Relaxed structures from a DFT study of Zn(C2H5)2 adsorbed on Ir(111) precovered with 4.8 C2H5 per nm²

They can include metastable forms and reference structures, such as a clean host or a free molecule. Learned potentials proposed many of the starting structures, and made any amorphous part.

A slab (C14H35Ir96Zn), relaxed in rev-vdW-DF2 with the first 64 atoms held:
146
Lattice="10.9144 0 0 -5.4572 9.4522 0 0 0 35" pbc="T T F"
Ir 1.364 0.788 6
Ir 4.093 0.788 6
Ir 6.822 0.788 6
Ir 9.55 0.788 6
Ir 0 3.151 6
Ir 2.729 3.151 6
Ir 5.457 3.151 6
Ir 8.186 3.151 6
Ir -1.364 5.514 6
Ir 1.364 5.514 6
Ir 4.093 5.514 6
Ir 6.822 5.514 6
Ir -2.729 7.877 6
Ir 0 7.877 6
Ir 2.729 7.877 6
Ir 5.457 7.877 6
Ir 0 0 8.228
Ir 2.729 0 8.228
Ir 5.457 0 8.228
Ir 8.186 0 8.228
Ir -1.364 2.363 8.228
Ir 1.364 2.363 8.228
Ir 4.093 2.363 8.228
Ir 6.822 2.363 8.228
Ir -2.729 4.726 8.228
Ir 0 4.726 8.228
Ir 2.729 4.726 8.228
Ir 5.457 4.726 8.228
Ir -4.093 7.089 8.228
Ir -1.364 7.089 8.228
Ir 1.364 7.089 8.228
Ir 4.093 7.089 8.228
Ir 0 1.575 10.456
Ir 2.729 1.575 10.456
Ir 5.457 1.575 10.456
Ir 8.186 1.575 10.456
Ir -1.364 3.938 10.456
Ir 1.364 3.938 10.456
Ir 4.093 3.938 10.456
Ir 6.822 3.938 10.456
Ir -2.729 6.301 10.456
Ir 0 6.301 10.456
Ir 2.729 6.301 10.456
Ir 5.457 6.301 10.456
Ir -4.093 8.665 10.456
Ir -1.364 8.665 10.456
Ir 1.364 8.665 10.456
Ir 4.093 8.665 10.456
Ir 1.364 0.788 12.684
Ir 4.093 0.788 12.684
Ir 6.822 0.788 12.684
Ir 9.55 0.788 12.684
Ir 0 3.151 12.684
Ir 2.729 3.151 12.684
Ir 5.457 3.151 12.684
Ir 8.186 3.151 12.684
Ir -1.364 5.514 12.684
Ir 1.364 5.514 12.684
Ir 4.093 5.514 12.684
Ir 6.822 5.514 12.684
Ir -2.729 7.877 12.684
Ir 0 7.877 12.684
Ir 2.729 7.877 12.684
Ir 5.457 7.877 12.684
Ir 0.014 0.003 14.933
Ir -1.346 2.346 14.909
Ir 1.354 2.347 14.9
Ir 4.095 2.352 14.892
Ir 6.833 2.369 14.903
Ir 0.001 4.736 14.905
Ir 2.727 4.731 14.89
Ir 5.475 4.723 14.9
Ir 8.181 4.712 14.902
Ir -4.086 7.1 14.909
Ir -1.351 7.078 14.898
Ir 1.355 7.094 14.929
Ir 4.095 7.097 14.894
Ir -2.735 9.436 14.908
Ir 0.014 9.438 14.903
Ir 2.727 9.446 14.916
Ir 5.445 1.583 17.045
Ir -1.366 3.926 17.05
Ir 1.393 3.935 17.041
Ir -2.716 6.272 17.047
Ir 2.753 1.561 17.06
Ir 8.203 1.573 17.059
Ir 4.085 3.933 17.061
Ir 2.747 6.299 17.071
Ir 5.449 6.287 17.055
Ir -1.359 8.65 17.059
Ir 4.091 8.657 17.067
Ir 0.033 1.593 17.237
Ir 6.826 3.923 17.235
Ir -0.004 6.276 17.226
Ir -4.082 8.62 17.22
Ir 1.367 8.683 17.223
C 0.119 5.887 19.331
C -3.962 8.268 19.32
C 1.105 9.051 19.314
H 6.258 0.654 19.433
C 0.143 1.794 19.359
C 6.662 3.898 19.361
H 0.277 4.803 19.44
H -3.085 7.63 19.473
H 2.327 1.671 19.642
H -0.659 2.49 19.635
H 5.671 3.471 19.59
H 5.488 6.656 19.555
H 0.234 8.452 19.602
H 1.683 3.313 19.716
H 6.639 4.952 19.674
H 1.047 6.374 19.663
H -0.14 0.808 19.751
H 7.867 2.118 19.766
H -3.726 9.243 19.764
H -1.992 5.817 19.874
H 4.85 8.263 19.912
C 1.453 2.265 19.973
H 8.725 3.654 19.99
C 5.75 7.641 19.994
H 3.141 9.417 19.981
C 7.751 3.158 20.112
H 2.643 7.715 20.104
C -1.056 6.296 20.202
H -1.223 7.383 20.209
C 2.293 8.754 20.209
H 1.409 2.194 21.078
H 5.952 7.474 21.07
H 7.526 3.128 21.195
H -0.873 5.986 21.249
H 2.02 8.914 21.269
H -3.399 8.81 22.701
H 0.846 0.607 23.025
C -3.907 9.364 23.509
H 3.165 1.338 23.815
H -4.512 8.635 24.069
C 2.553 0.643 24.416
H -2.191 9.372 24.848
Zn 1.783 1.66 25.892
H 0.047 3.084 27.026
H 2.104 4.597 26.992
C 1.033 2.71 27.351
C 1.917 3.882 27.807
H 0.831 2.032 28.197
H 2.899 3.539 28.166
H 1.453 4.448 28.632
